DFT results

AuCl2Cs2I4Na (P2_1/c, no. 14), no spin by DFT-PBE → calculated band gap 1.03 eV